Simulation summary

| compound | space group | case | theory | remark | γ<sub>surf</sub> [J/m2] | measured |
|---|---|---|---|---|---|---|
| body-centered cubic gold (311) | - | slab thickness = 3.4 Å | HISS | doubtful: it includes the strain energy of another functional's geometry | 1.10 | Au (fcc, Fm-3m): mean surface energy = 1.4 J/m² (solid surface tension) |
| Ga2SiSe | I-42d | (110) surface, 4.0 Å film | HISS | doubtful: it includes the strain energy of another functional's geometry | 0.60 | - |
| Mg4AgCu | I422 | (100) surface, 13.0 Å film | DFT-PBEsol | - | 1.07 | - |
| Cd3ZnSe3Te | Cm | (010) surface, 4.3 Å film | r2SCAN+rVV10 | doubtful: it includes the strain energy of another functional's geometry | 0.35 | - |